Simulation summary

[RPBE] gold (Au) (space group I4/mmm, #139): density of states within about 0.2 eV of the Fermi level = 0.267 states/eV per atom, mean Fermi velocity = 14.45 10⁵ m/s
[optB88-vdW] rock-salt indium(III) nitride (space group Fm-3m, #225), (001) slab, 4.7 Å thick: density of states within about 0.2 eV of the Fermi level = 0.264 states/eV per atom
[PBEsol] ordered Hg0.5Mg0.5Se (space group P63mc, #186), Br_Se center (next to 1 Hg and 3 Mg), 1 out of 16: substitution energy = 0.1 eV
[LDA] o-hafnium dioxide (space group Pca21, #29) (remark: doubtful: it includes the strain energy of another functional's geometry): formation energy = -4.0 eV/atom; vs experiment: HfO2 (phase not stated): formation enthalpy = -1110 kJ/mol, or -3.85 eV/atom
[MACE-MPA-0 (machine-learned potential)] ordered Zr0.25Ti0.75O2 (space group Pm, #6), v_O⁰ center (site 2 of 8), relative to the pure elements, supercell of 24 atoms (remark: doubtful): formation energy = 5.9 eV
[r2SCAN] Mg2C2O3S3 (space group C2, #5), N_O center (3-fold site), 1 out of 9: net spin moment of the cell = 1 μB, largest spin moment on one atom = 0.438 μB
[AM05+U] HfTiO4 (space group I-4m2): calculated band gap = 2.5 eV; vs experiment: HfTiO4 (orthorhombic, Pbcn): optical gap = 3.42 eV (film, annealed, indirect allowed transition, XPS Hf:Ti 0.38:0.62, optical absorption)
[LDA] Mg3CdHg5Zn3S12 (space group P31m, #157) (remark: doubtful: it includes the strain energy of another functional's geometry): energy of mixing from MgCd2ZnS4 and MgHg2ZnS4 in the P3m1 structure = -0.192 meV/atom